## PdS2 (Pnnm, no. 58), +3.6% biaxial strain in the (100) plane
r²SCAN results
lattice constant a: 4.629 Å
lattice constant b: 5.969 Å
lattice constant c: 3.977 Å
density: 5.155 g/cm³
mean distance to the nearest neighbour: 2.187 Å
shortest distance from S to its first shell of neighbours: 2.023 Å
experiment: unstrained PdS2 (Pbca): density = 4.75 g/cm³

## PtNb2Se6 (C2/m, no. 12), at 1 GPa
r²SCAN+D3(BJ) results
lattice constant a: 12.33 Å
lattice constant b: 3.368 Å
lattice constant c: 10.32 Å
density: 7.355 g/cm³
mean distance to the nearest neighbour: 2.521 Å
shortest distance from Nb to its first shell of neighbours: 2.596 Å

## In2Al5P6As (R3m, no. 160), +0.75% biaxial strain in the (11-20) plane
HSE06 results
lattice constant a: 3.991 Å
lattice constant c: 68.71 Å
density: 3.306 g/cm³
mean distance to the nearest neighbour: 2.400 Å
shortest distance from As to its first shell of neighbours: 2.446 Å
longest distance from As to its first shell of neighbours: 2.641 Å

## Rh2Pt4In7Sn (Pm, no. 6), -0.8% uniaxial strain along [100]
r²SCAN results
lattice constant a: 7.162 Å
lattice constant b: 4.205 Å
lattice constant c: 9.969 Å
density: 10.88 g/cm³
mean distance to the nearest neighbour: 2.694 Å
shortest distance from Rh to its first shell of neighbours: 2.721 Å

## Mg2Cd8S6TeSe3 (Pm, no. 6)
r²SCAN results
lattice constant a: 7.336 Å
lattice constant b: 4.241 Å
lattice constant c: 17.45 Å
density: 4.648 g/cm³
mean distance to the nearest neighbour: 2.559 Å
β of the conventional cell: 97.97 °

## Rh2CoSn (I4/mmm)
PBEsol results
lattice constant a: 3.995 Å
lattice constant c: 7.143 Å
density: 11.17 g/cm³
mean distance to the nearest neighbour: 2.679 Å
experiment: a = 4.114, c = 6.906 Å (tetragonal, 293 K)

## CrAl3 (I4/mmm), +2% uniaxial strain along [001]
PBEsol results
remark: not the ground state
lattice constant a: 3.775 Å
lattice constant c: 16.27 Å
density: 3.808 g/cm³
mean distance to the nearest neighbour: 2.670 Å
shortest distance from Cr to its first shell of neighbours: 2.670 Å
longest distance from Cr to its first shell of neighbours: 2.781 Å

## CeCuHf2N4 (Cmcm, no. 63)
PBEsol results
lattice constant a: 3.239 Å
lattice constant b: 10.75 Å
lattice constant c: 11.00 Å
density: 10.70 g/cm³
mean distance to the nearest neighbour: 2.076 Å
shortest distance from Hf to its first shell of neighbours: 2.101 Å